a-InGaZnO4 (cooling rate 270 K/ps), O atom (bonded to 2 In, 1 Ga and 1 Zn; 3.39 Å from the defect) at an O vacancy holding one H (charge -1; as H on metal; the missing O was bonded to 2 In and 2 Zn; nearest metals Zn at 1.7 Å, Zn at 1.9 Å, In at 2.7 Å, In at 2.7 Å and Ga at 3.2 Å) by r2SCAN (remark: not checked against measurements; a learned potential made the glass; metals trap two of the electrons, and in HSE06 such forms are almost never as stable as charge +1; includes a lasting rearrangement of the glass; without the cell's charged background, about 0.2 eV higher per unit of positive charge; with the core hole its sign may differ) -> initial-state O 1s core-level shift (CLS) from the mean O binding energy in the defect-free film 0.11 eV, initial-state O 1s core-level shift (CLS) from the same atom's binding energy in the pristine structure 0.13 eV